1. Hg7S4Se3 (R3m): PET-OMat-S (machine-learned potential) VRH shear modulus G 15.44 GPa, VRH-averaged elastic modulus E 41.49 GPa, elastic constant C11 65.26 GPa, elastic constant C12 36.20 GPa, elastic constant C13 29.67 GPa, elastic constant C33 77.58 GPa
2. Mo6PtCu (Pm-3): DFT (PBEsol) compression modulus 275 GPa